Simulation summary

r2SCAN run on ScAl3N4 (R3m), -2.25% biaxial strain in the (11-20) plane finished: volume = 11.1 Å³ per atom
PBEsol run on Ti3Ru (Fm-3m), at 7.5 GPa finished: net moment = 0.00 μB per atom